Simulation summary

According to r2SCAN+rVV10, BaGeP2 (I-42d) has an electron density of states mass of 0.94 m_e, an effective density of conduction states at 300 K of 2.3e+19 per cm³, a distance to the next conduction band of 0.66 eV, a hole mass of 0.44 m_e, a hole density of states mass of 0.46 m_e and an effective density of valence states at 300 K of 7.7e+18 per cm³.
At the HSE06 level, LiAuThTe3 (Cmcm) shows a calculated band gap of 0.98 eV.
According to r2SCAN+rVV10, Sr2CaSnN (P4/mmm) has an energy of formation of -0.87 eV/atom.
According to r2SCAN, Zr5Si2As2 (Cmce) has an absorption of a small sphere in water (400 to 700 nm) of 15 μm²/μm³ and an absorption of a small sphere in water (700 to 1350 nm) of 5.8 μm²/μm³.
At the r2SCAN level, Sr3Al4Si2 (C2/m) shows a mean interband ε2 from 800 to 2500 nm of 9.6.
According to r2SCAN, Mg2PtZn (I-4m2) has a colour CIELAB (L*) of 83, a colour CIELAB (a*) of 0.00, a colour CIELAB (b*) of 6 and a colour CIELAB (C*) of 6.
At the r2SCAN level, Ca3Mg7Ag4 (C2/m) (remark: metallic, and in good metals electrons carry most of the heat) shows a bulk over shear modulus of 3.12, a longitudinal sound speed of 4.11 km/s, a transverse sound speed of 1.95 km/s, a mean sound speed of 2.19 km/s, a Debye temperature of 227 K and a minimum lattice thermal conductivity of 0.54 W/(m K).
At the r2SCAN level, Mg2AuGa (P21/m) shows an interband ε2 (3 eV) of 14 and an interband ε2 (5 eV) of 3.2.
According to r2SCAN, Y2CoGa (P21/m) has an elastic constant (C11) of 106 GPa, an elastic constant (C12) of 46.2 GPa, an elastic constant (C13) of 42.8 GPa, an elastic constant (C22) of 82.1 GPa, an elastic constant (C23) of 62.2 GPa and an elastic constant (C33) of 86.4 GPa.
According to r2SCAN, Y2NiIr3 (R-3m) has a unscreened plasma energy of free electrons of 3.59 eV, a lowest plasmon of 13.66 eV, a plasmonic quality −ε1/ε2 at 633 nm of 0.35, a sunlight absorbed by an opaque piece of 36 %, a daylight through a 10 nm film of 19 % and a width of hyperbolic range of 0.00 eV.
At the r2SCAN level, BaAg4In6 (P-6m2) shows a colour CIELAB (L*) of 89, a colour CIELAB (a*) of -1, a colour CIELAB (b*) of 2 and a colour CIELAB (C*) of 2.
At the r2SCAN level, CaIr2Al4 (Pnma) shows a states at the Fermi level per eV per atom of its element (Ca 3d) of 0.45, a states at the Fermi level per eV per atom of its element (Ir 5d) of 0.43 and a states at the Fermi level per eV per atom of its element (Al 3p) of 0.40.
According to r2SCAN+rVV10, LaYTe6 (Amm2) has a wavelength (dip in reflectance) of 470 nm and a reflectance (dip in reflectance) of 29 %.
According to r2SCAN+rVV10, KAgBiCl6 (C2) has a hole mass (at 16° from [101]) of 11 m_e and a hole mass (along b) of 12 m_e.
According to r2SCAN+rVV10, Cu3Bi (P-3m1) has a volume of 16.8 Å³/atom.
At the r2SCAN+rVV10 level, BaAl2Te4 (P4/nbm) shows a mean Bader basin volume (Ba) of 29.3 Å³, a mean Bader basin volume (Al) of 8.1 Å³ and a mean Bader basin volume (Te) of 48.7 Å³.
At the r2SCAN level, TiCuSiP (P4/nmm) shows a plasma frequency of 3.05 eV, a rms Fermi velocity of 4.79 ×10⁵ m/s, a resistivity times mean free path of 26.1 ×10⁻¹⁶ Ω m², a lowest plasma frequency of 2.19 eV, a highest plasma frequency of 3.40 eV and a resistivity times mean free path along best axis of 22.1 ×10⁻¹⁶ Ω m².
At the r2SCAN+SOC level, C18H48GeSi3Sn (R3) shows a valence split off energy of 0.17 eV, a valence spin splitting of 16 meV, a valence spin splitting coefficient α of 0.14 eV Å and a conduction spin splitting of 0.00 meV.
According to r2SCAN, La5Ga2Bi (I4/mcm) has a nearest neighbours (La–Ga) of 3.10 Å and a nearest neighbours (La–Bi) of 3.41 Å.
At the r2SCAN level, Ba2Au4Ga3Al (P-4m2) shows a nearest neighbours (Au–Al) of 2.65 Å, a nearest neighbours (Au–Ga) of 2.65 Å and a nearest neighbours (Ba–Au) of 3.51 Å.
At the r2SCAN level, Sc3Mn2RhSi3 (Amm2) shows an elastic constant (C11) of 184 GPa, an elastic constant (C12) of 63.6 GPa, an elastic constant (C13) of 85.1 GPa, an elastic constant (C22) of 191 GPa, an elastic constant (C23) of 58.9 GPa and an elastic constant (C33) of 221 GPa.
According to r2SCAN, Co2PS3 (P21) has an elastic constant (C11) of 333 GPa, an elastic constant (C12) of 49.0 GPa, an elastic constant (C13) of 47.1 GPa, an elastic constant (C22) of 266 GPa, an elastic constant (C23) of 88.3 GPa and an elastic constant (C33) of 247 GPa.
According to r2SCAN, LaCoRhSn2 (P4/nmm) has a states at the Fermi level per eV per atom of its element (La 5d) of 0.57, a states at the Fermi level per eV per atom of its element (La 4f) of 0.068, a states at the Fermi level per eV per atom of its element (Co 3d) of 0.77, a states at the Fermi level per eV per atom of its element (Rh 4d) of 0.41, a states at the Fermi level per eV per atom of its element (Sn 5s) of 0.023 and a states at the Fermi level per eV per atom of its element (Sn 5p) of 0.27.
According to r2SCAN, ScAuSb2 (P4/nmm) has a states at Fermi level with spin-orbit coupling of 0.27 per eV per atom.
According to r2SCAN shifted to the HSE06 gap, MnGaPa2O8 (C2/m) has a refractive index at long wavelengths of 2.12, an electronic permittivity of 4.49, a refractive index at 589 nm of 2.18, a birefringence at long wavelengths of 0.176, a birefringence at 589 nm of 0.194 and a Abbe number of 27.
At the r2SCAN level, Na3Ag5F8 (R-3m) shows a field gradient Vzz (Na) of -0.27 ×10²¹ V/m², a field gradient's asymmetry (Na) of 0.34, a quadrupole coupling size (Na) of 0.672 MHz and a highest NQR line (Na) of 0.342 MHz.
At the r2SCAN+rVV10 level, CaAg2SnBr6 (R-3) shows a volume of 29.8 Å³/atom.
According to r2SCAN, Hf2MnSi2 (P4/mbm) has a states at Fermi level with spin-orbit coupling of 0.43 per eV per atom and a cohesive energy with spin-orbit coupling of 5.64 eV/atom.
According to r2SCAN, Ni4As3Se5 (R3) has an elastic constant (C11) of 158 GPa, an elastic constant (C12) of 53.1 GPa, an elastic constant (C13) of 57.8 GPa, an elastic constant (C33) of 156 GPa, an elastic constant (C44) of 59.4 GPa and an elastic constant (C14) of 1.8 GPa.
At the r2SCAN level, BaSn(AsO4)2 (C2/m) shows a bulk modulus of 58 GPa.
According to r2SCAN+U, Mg2FeTeO6 (P1) has a mean Bader basin volume (Mg) of 4.7 Å³, a mean Bader basin volume (Fe) of 9.8 Å³, a mean Bader basin volume (Te) of 8.6 Å³ and a mean Bader basin volume (O) of 13.4 Å³.
According to r2SCAN, LaYAuZn (P4mm) has a field gradient Vzz (La) of -4.75 ×10²¹ V/m², a field gradient's asymmetry (La) of 0.00, a quadrupole coupling size (La) of 23.6 MHz, a highest NQR line (La) of 5.07 MHz, a field gradient Vzz (Y) of 3.34 ×10²¹ V/m² and a field gradient's asymmetry (Y) of 0.00.